DFT results

[r2SCAN] N-decorated V_O near the interface of SiO2 on the polar faces of 4H-polytype SiC, a-SiO2, 0.9 Å from interface 1 with the Si-terminated (0001) face of 4H-SiC (remark: one site in one model; one charge is only metastable; its rebonding leaves an atom further out short of a bond; the same calculation in HSE06 missed its lab check): ε(+1/0) − E_VBM, 4H-SiC = -0.56 eV
[r2SCAN] silicon vacancy close to the interface between an Al2O3 overlayer and 4H-SiC(0001), 0.8 Å into 4H-SiC from interface 1, the Si face (0001) against Al2O3, site bonded to 3 C + 1 O (remark: one site in one model; a metastable level in HSE06; the defect moves or rebonds away from this site; a broken-symmetry spin state; the same calculation in HSE06 missed its lab check): ε(+1/0) − E_VBM, 4H-SiC = 1.72 eV